DFT results

(111) surface of TiN with a full oxygen overlayer where the next nitrogen layer would lie and hydrogen on every third oxygen atom, Mo atom (bonded to H and 5 Cl, and to Ti of the surface) of intact adsorbed MoCl5, coverage 1.08 × 10¹⁴ cm⁻²
functional: r²SCAN+rVV10
remark: an idealized termination; may be in another magnetic state; a bond of the surface opens
molybdenum–hydrogen bond length: 1.74 Å
shortest Mo–Cl bond: 2.26 Å
max. Mo-Cl bond distance: 2.62 Å
d(Mo–Ti_surf): 3.08 Å
vertical position with respect to the top non-H surface atom prior to adsorption: 3.4 Å